First-principles data

When MgTi3Ni4 [R-3m] is calculated with r2SCAN meta-GGA (remark: the magnetic order is undecided), the largest atomic moment is 0.20 μB, the magnetisation is 0.00 T, the size of the spin polarisation at Fermi level is 0.00 % and the lead of parallel spins over the best other order is -1 meV per magnetic atom.

When CuNiS2 [P3m1] is calculated with r²SCAN+rVV10, the largest atomic moment is 1.02 μB, the magnetisation is 0.20 T, the size of the spin polarisation at Fermi level is 73 % and the lead of parallel spins over the best other order is 17 meV per magnetic atom.

We ran r2SCAN meta-GGA on CrTiTaO6 [P4_2nm] and found that its largest atomic moment is 2.39 μB, its magnetisation is 0.00 T and its lead of parallel spins over the best other order is -5 meV per magnetic atom.

When MgMn3Cr8O16 [P-4m2] is calculated with r²SCAN+U (remark: the magnetic order is undecided), the largest atomic moment is 4.02 μB, the magnetisation is 0.12 T and the lead of parallel spins over the best other order is -25 meV per magnetic atom.